When a free-standing (100) film of 4 cation layers cut from polar orthorhombic (Pca21) Hf0.5Zr0.5O2 (polar axis c, Hf and Zr in alternate planes, with 2 H2O taken up on each face per 26 Å² cell) is calculated with r²SCAN on r²SCAN+rVV10 geometries (remark: not checked against measurements), the excess energy over the bulk monoclinic (P21/c) polymorph and free H2O molecules at 0 K is 18.0 meV per cation and the ΔE_bulk of the parent phase relative to the m-phase (P21/c) is 54.6 meV per cation.